Zr₄RuZn₃ (P4/mmm, tetragonal); DFT-r2SCAN; volume-specific absorption cross-section σ_abs/V of a small sphere in H₂O (400–700 nm): 13 μm²/μm³; volume-specific absorption cross-section σ_abs/V of a small sphere in H₂O (700–1350 nm): 4.0 μm²/μm³